First-principles data

In experiments on SiO2 (amorphous), the electron mass is 0.5 m_e (film, tunnelling effective mass, thermally grown thin oxide, Fowler-Nordheim tunnelling). Calculations on orthorhombic tridymite (silicon(IV) oxide) (C222$_1$) with PBE+D4 yield a conduction-band effective mass of 3.56 m0.

With PBEsol, we obtain for MnCoB2 (Pmn21) (-1% uniaxial strain along [100]) a cell volume per atom of 7.8 Å³ per atom.

Calculations on W$_3$VSe$_2$Te$_6$ (Pm) with LDA yield a density of electronic states g(E) within roughly 0.4 eV on either side of the Fermi level of 0.366 states/eV per atom.

With PBE, we obtain for the tin silicide SnSi$_2$ (C2/m) (under uniaxial strain of +1% in the [001] direction) a cell volume per atom of 25.2 Å³ per atom.

With PBE, we obtain for Y$_2$CN (R-3m) a density of electronic states g(E) within roughly 0.2 eV on either side of the Fermi level of 0.692 states/eV per atom, an avg. Fermi velocity v$_F$ of 3.665 10⁵ m/s, an arithmetic mean of the Voigt and Reuss shear moduli of 73.16 GPa, a modulus of elasticity (Hill average) of 186.6 GPa, a stiffness matrix element C11 of 228.4 GPa and a stiffness matrix element C12 of 104.6 GPa.

Calculations on an atomically thin sheet of indium(II) telluride (+0.5% in-plane uniaxial strain perpendicular to the shortest lattice vector) with revPBE+SOC yield a computed min. direct gap of 1.240 eV.

Calculations on Pb4SnSe5 (I4/mmm) (-2% biaxial strain in the (001) plane) with HSE06 yield a computed electronic band gap of 0.27 eV.

With r2SCAN, we obtain for Zn$_2$SSe (P-4m2) ((001) in-plane biaxial strain of +2.25%, no out-of-plane cell relaxation) a mean distance to the closest neighbouring atom of 2.409 angstrom, a shortest Se–neighbor distance in the first coordination shell of 2.468 angstrom and a d$_{max}$ from Se to its first coordination shell of 2.468 angstrom.

Calculations on the mercury cadmium telluride HgCdTe$_2$ (F-43m) with MACE-MPA-0 (machine-learned potential) yield a formation energy of -0.34 eV/atom.

With SevenNet-l3i5+D3(BJ) (machine-learned potential), we obtain for WMoS$_2$Se$_2$ (Pm) (under uniaxial strain of +3% in the [100] direction) a cell volume per atom of 18.5 Å³ per atom.

With rev-vdW-DF2, we obtain for Ba2ScNbO6 (Pmm2) (+1.2% biaxial strain in the (010) plane) a computed electronic band gap of 1.38 eV.

Calculations on the Lu-Ir-Au-Ag compound Lu$_4$IrAuAg$_2$ (R-3m) (-3.6% strain along the [0001] axis, no transverse cell relaxation) with r2SCAN+rVV10 yield a computed electronic band gap of 0.00 eV.